First-principles data

ferroelectric orthorhombic HfO₂, complex of a Mg substitutional on Hf and a Mg substitutional on Hf; DFT-HSE06 (remark: the host may rearrange around Mg_Hf(0)); binding energy (positive if they attract) (Mg_Hf(-2) + Mg_Hf(0) → Mg_Hf–Mg_Hf(-2)): 1.10 eV